First-principles data

## Rb<sub>2</sub>KTaSe<sub>4</sub> (#2)
DFT (r2SCAN) results
density: 3.85 g/cm³
cohesive energy: 3.88 eV/atom

## K2AuBS4 (I4/mcm), no spin
DFT (r2SCAN) results
density: 3.85 g/cm³
cohesive energy: 3.71 eV/atom

## Li<sub>3</sub>SbS<sub>4</sub> (#161)
DFT (r2SCAN) results
density: 2.60 g/cm³
energy above competing phases: 48 meV/atom
cohesive energy: 3.33 eV/atom

## wolframite InNbO<sub>4</sub>
r2SCAN+rVV10 results
density: 6.27 g/cm³
energy above competing phases: -58 meV/atom
cohesive energy: 6.03 eV/atom